First-principles data

| Crystal | Space group | Case | Theory | Remark | Result |
|---|---|---|---|---|---|
| ordered PtS1.5Se0.5 | - | neutral V_S (site 1 of 3) in a sheet, 36 atoms per supercell | HSE06 | doubtful | ionisation energy 5.93 eV |
| Sc5SiS4(110) surface | No. 87 | t_film = 11.6 Å | r2SCAN | - | surface formation energy 0.93 J m-2 |
| CuYSe2 | No. 156 | - | r2SCAN | - | formation enthalpy -1.44 eV/atom |
| Mo5B2P | No. 69 | Ga_B, 1-in-8 replacement | HSE06 | - | energy of substitution 2.63 eV |
| Ga2In3P4Sb | No. 160 | - | r2SCAN | - | formation enthalpy -0.30 eV/atom |
| BiSbSeTe2 | R3m | sheet, 3 layers | rev-vdW-DF2 | - | average electron effective mass 0.09 m_0 |
| KCrS2 | P-3m1 | (10-10) surface, 9.3 Å film | PBEsol | - | electron affinity 3.55 eV |
| WNb3Si2C6 | No. 156 | Ta_Nb (site 1 of 3), 1-in-9 replacement | SOGGA | doubtful: it includes the strain energy of another functional's geometry | energy of substitution -0.15 eV |
| In6NPSb4 | No. 25 | neutral V_In (next to 2 P and 2 Sb), 24 atoms per supercell | LDA | - | density of states within about 0.4 eV of the Fermi energy 0.412 states/eV per atom |
| Ga7P6Sb | No. 160 | neutral V_Ga (site 6 of 7), 42 atoms per supercell | r2SCAN+D3(BJ) | doubtful | net μ_spin per cell 1 μB; maximum local spin moment 0.126 μB |
| RhZr4Ge | No. 97 | Y_Zr, 1-in-16 replacement | HSEsol | - | density of states within about 0.4 eV of the Fermi energy 0.737 states/eV per atom |
| La3CSb | No. 221 | Sr_La, 1-in-24 replacement | r2SCAN | - | density of states within about 0.4 eV of the Fermi energy 0.661 states/eV per atom |
| VLi3OF5 | No. 1 | Sc_V, 1-in-4 replacement | r2SCAN | - | lattice constant a 4.961 angstrom; unit-cell edge length b 5.009 angstrom; lattice constant c 5.230 angstrom; d_avg (doped site to nearest atom) 1.853 angstrom; relative change in volume per atom 3.172 % |
| ZnMn2C | No. 166 | N_C, 1-in-7 replacement | PBEsol+DMFT | - | long-time d-shell moment in the paramagnet (maximum over sites) 2.219 μB; largest instantaneous d-shell magnetic moment 2.774 μB |
| YS2 | P21/c | (001) surface, 15.4 Å film | PBEsol | - | electron affinity 4.06 eV |
| PtMo12Si3 | No. 47 | neutral V_Mo (site 5 of 5), vs. pure elements, 32 atoms/cell | PBEsol | - | E_f 2.77 eV |